Compound	Space group	System	Functional	Remark	Result
HfTa2TiSi2	Pmc21	-	r2SCAN	-	mean nearest-neighbour (NN) distance of hafnium for a coordination number of 15 3.053 Å
In3Ga5As7Sb	P1	Si(In) (next to 4 As), 1 out of 6	r2SCAN	-	lattice parameter a 4.155 Å; b lattice parameter 9.232 Å; unit-cell edge length c 11.03 Å; mean dopant–neighbour distance over the 4 closest atoms 2.417 Å; atomic volume change ΔΩ/Ω0 -1.101 %
Au3Sb2	-	film, in (0001) orientation,, roughly 8 angstroms thick	WC	-	N(E) within ~0.2 eV of EF 0.450 states/eV per atom
Ti4Co7Ge6	Im-3m	Bi(Ge), 1 out of 12	HSEsol	-	N(E) within ~0.4 eV of EF 0.539 states/eV per atom
Ru5Sn7	I4mm	-	LAK	doubtful: it includes the strain energy of another functional's geometry	formation energy -0.01 eV atom⁻¹
NbMnCoGa	F-43m	V(Ga)^0, supercell of 32 atoms	PBEsol	doubtful: the average over energy may be far from the value at the Fermi level itself, and can even change the other way	N(E) within ~0.4 eV of EF 1.131 states/eV per atom
CaAg2	Imma	neutral Ag-on-Ca antisite, 24-atom cell, Ag-rich	PBEsol	-	formation enthalpy 0.94 eV
Y6MnSn2	P-62m	-	MACE-MPA-0 (machine-learned potential)	-	wavenumber of the lowest-lying optical phonon at the Brillouin zone centre (negative if imaginary) 49.94 1/cm
V5Cr3	P4/mmm	(110)-oriented surface, thickness t = 4.1 Å	r2SCAN	-	mean nearest-neighbour distance 2.298 Å; film thickness t from the outermost nuclear positions 1.893 Å; shortest interatomic distance 2.291 Å
CaGa4	C2/m	-	SCAN+rVV10	doubtful: it includes the strain energy of another functional's geometry	formation energy -0.44 eV atom⁻¹
Ba2TiSnO6	Fm-3m	Pb(Ba), 1 out of 8	PET-OMAD-S (machine-learned potential)	-	substitutional energy 4.26 eV
Pd3Se2	R32	(0001)-oriented surface, thickness t = 7.8 Å	optB88-vdW	doubtful: it includes the strain energy of another functional's geometry	E_surf 1.10 J/m^2
Y5RhAu4	P4/mmm	(110) surface, 5.0 Å film	PBEsol	-	E_surf 1.08 J/m^2
WMoS2Te2	Pm	atomically thin sheet, 1-layer	r2SCAN+D3(BJ)	doubtful	ionization potential (IP) 5.95 eV
CdHgSeTe	Cm	-	OFR2	-	computed bandgap energy 0.00 eV
EuCuGa3	I4mm	(100) surface, 4.2 Å film	r2SCAN	not the ground state	workfunction 3.94 eV
Zn3S2Se	P31m	(10-10)-oriented surface, thickness t = 17.3 Å	r2SCAN	-	E_surf 0.42 J/m^2
YAgSnTe3	P21/m	(100) surface, 8.5 Å film	HISS+SOC	-	ionization potential (IP) 4.71 eV
InAl3PAs3	Pmm2	Mg(In), 1 out of 4	r2SCAN+rVV10	doubtful	total spin moment per cell 0.227 μ_B; largest on-site spin moment 0.074 μ_B
Sc2Co3Al	P63/mmc	(10-10)-oriented surface, thickness t = 13.0 Å	HSE06	-	N(E) within ~0.2 eV of EF 0.344 states/eV per atom; near-EF spin polarization 8.46 %; largest on-site spin moment 1.883 μ_B
K2BaCd2Te4	P-1	Hg(Cd), 1 out of 6	PBEsol	-	substitutional energy 0.46 eV
InGa3P2As2	P-4m2	N(P), 1 out of 8	r2SCAN+SOC	-	substitutional energy 1.46 eV
Sn4Ge2S3Te3	Pm	Bi(Te) (next to 6 Sn), 1 out of 6	HSE06	doubtful: it includes the strain energy of another functional's geometry	substitutional energy 1.14 eV
In3Al4P2As5	Cm	V(Al)^0 (site 1 of 4), 42-atom host supercell, chemical potentials taken from the elemental phases	PBEsol	doubtful	formation enthalpy 4.05 eV